- MgMnCu2S4 (I-42m), (100) surface, 8.0 Å film: r²SCAN+rVV10 computed band gap 0.19 eV
- zinc-blende ZnS (F-43m), Ni substituting for Zn, 1 in 16: HSE06 hybrid DFT (remark: doubtful: it includes the strain energy of another functional's geometry) substitution energy 1.41 eV
- ferroelectric LiNbO3 (R3c), Bi substituting for Li, 1 in 8: r2SCAN meta-GGA (remark: doubtful: the moment doesn't fit the electron count, so bands are partly filled on this k-mesh) net spin moment of the cell 0.741 μB, largest spin moment on one atom 0.072 μB
- Y5RuAg4 (P4/mmm), (101) surface, 10.3 Å film: DFT (PBEsol) density of states within about 0.2 eV of the Fermi level 0.858 states/eV per atom
- PtCu (I41/amd), (001) surface, 9.5 Å film: TM density of states within about 0.2 eV of the Fermi level 1.196 states/eV per atom
- cubic Nb3Sb2Te5 (I-43m, no. 217), substitutional bismuth on the tellurium site (4-fold site), 1 out of 20: N12 computed widest gap near the Fermi level 0.650 eV, computed gap between filled and empty levels 0.000 eV
- TiWMoAl9 (Fmm2), Si substituting for Al (next to 8 Al, 1 Mo, 1 Ti and 2 W), 1 in 27: r²SCAN+SOC density of states within about 0.4 eV of the Fermi level 0.350 states/eV per atom
- tetragonal Mn2Ga5 (P4/mbm, no. 127): PBEsol+DMFT largest lasting moment of a d shell in the paramagnet 2.208 μB, largest instantaneous moment of a d shell 2.779 μB